compound; space group; functional; remark; net spin moment [μ_B/atom]
ordered Ge0.4Si0.6Se; C222; r2SCAN+rVV10; -; 0.0
CoBi2Te5; P-1; r2SCAN+rVV10; -; 0.0
AlSi6; C2/c; r2SCAN; -; 0.0
Cu2Ni6Co2H5; R-3m; r2SCAN; the magnetic order is undecided; 0.0
Y2Sr3P4; C2/c; r2SCAN; -; 0.0
ZrSi2N4; R-3m; r2SCAN; -; 0.0
BiY3O6; Pm; r2SCAN+rVV10; -; 0.0
AuSbO2; Ama2; r2SCAN+rVV10; -; 0.0